Computed values

formula	symmetry	method	remark	enthalpy of formation [eV per atom]
cubic CaLiZrIn	F-43m	HSE06	-	-0.03
monoclinic Gd2Si2O7	C2/m	r2SCAN	-	-3.43
monoclinic Ga2AlB3N2Sb4	Cm	PBEsol	-	0.12
cubic TaIrCo4	F-43m	PET-OMat-S (machine-learned potential)	-	-0.20
Mg3SnSe4	I-42m	LDA	doubtful: it includes the strain energy of another functional's geometry	-0.91
hexagonal CaYPd4Zn2	P-6m2	r2SCAN	-	-0.74
orthorhombic ordered Sr0.5Ca0.5Al2PtPb	Amm2	HSE06	-	-0.72
cubic LiNbIrIn	F-43m	PET-MAD-S 1.6+D3(BJ) (machine-learned potential)	-	-0.45